DFT results

With SevenNet-0 (machine-learned potential), we obtain for a (1 1 0)-oriented surface of TiNbGe$_{4}$ (space group F222) (6.6 Å thick) a surface energy σ of 1.01 J m⁻².

Calculations on the (11-20) surface of GaAl2P2As (space group P3m1) (3.9 Å film) with MACE-MPA-0 (machine-learned potential) yield a surface energy σ of 0.66 J m⁻².

With RPBE, we obtain for a (1 1 0)-oriented surface of zircon-type scandium phosphate (space group I4$_{1}$/amd) (7.0 Å thick) (remark: doubtful: it includes the strain energy of another functional's geometry) a surface energy σ of 0.62 J m⁻².

Calculations on the (100) surface of marcasite-type FeSe2 (space group Pnnm) (21.2 Å film) with GGA-PBEsol yield a surface energy σ of 1.79 J m⁻².

Calculations on a (0001)-oriented surface of D024 TiPd$_{3}$ (space group P6$_{3}$/mmc) (6.8 Å thick) with GGA-PBE yield a surface energy σ of 1.54 J m⁻².

With GGA-PBE, we obtain for the (110) surface of W (space group Im-3m) (11.2 Å film) a surface energy σ of 3.36 J m⁻². In the lab, W (Im-3m) shows a mean surface energy of 2.9 J/m² (crystal-vapor).

With DFT-LDA, we obtain for a (11-20)-oriented surface of SrGaAl (space group P-6m2) (8.7 Å thick) (remark: doubtful: it includes the strain energy of another functional's geometry) a surface energy σ of 1.19 J m⁻².

With GGA-PBE, we obtain for a (11-20)-oriented surface of TiHfCN (space group R3m) (7.9 Å thick) a surface energy σ of 3.02 J m⁻².

With optB88-vdW, we obtain for a (1 1 0)-oriented surface of alpha′-CoFe (16.1 Å thick) (remark: doubtful: it includes the strain energy of another functional's geometry) a surface energy σ of 2.43 J m⁻².

Calculations on a (1 0 0)-oriented surface of ordered Hf$_{0.5}$Ti$_{0.5}$O$_{2}$ (space group P2$_{1}$) (14.6 Å thick) with PW91 (remark: doubtful: it includes the strain energy of another functional's geometry) yield a surface energy σ of 1.27 J m⁻².

Calculations on a (11-20)-oriented surface of InGaAlAs$_{3}$ (space group P3m1) (4.2 Å thick) with DFT-LDA (remark: doubtful: it includes the strain energy of another functional's geometry) yield a surface energy σ of 0.64 J m⁻².

With PET-OMAD-S (machine-learned potential), we obtain for a (11-20)-oriented surface of ordered Ga$_{0.5}$Al$_{0.5}$N (space group P3m1) (4.8 Å thick) a surface energy σ of 2.14 J m⁻².

With DFT-LDA, we obtain for the (10-11) surface of dhcp Al (space group P63/mmc) (7.8 Å film) (remark: doubtful: it includes the strain energy of another functional's geometry) a surface energy σ of 1.03 J m⁻². As measured, Al (Fm-3m) has a mean surface energy of 1.14 J/m² (at 23-32% of melting temperature, possibly oxidized surface, void annealing).

With PET-OMAD-S (machine-learned potential), we obtain for a (0 1 0)-oriented surface of ordered PdGe$_{0.5}$Si$_{0.5}$ (space group Pmc2$_{1}$) (18.8 Å thick) a surface energy σ of 1.63 J m⁻².

Calculations on a (0 0 1)-oriented surface of Pd$_{4}$S (tetrapalladium sulfide) (space group P-42$_{1}$c) (8.3 Å thick) with GGA-PBEsol yield a surface energy σ of 1.57 J m⁻².

With PET-OMAD-S+D3(BJ) (machine-learned potential), we obtain for a (11-20)-oriented surface of ordered InAs$_{0.8}$Sb$_{0.2}$ (space group R3m) (8.7 Å thick) a surface energy σ of 0.71 J m⁻².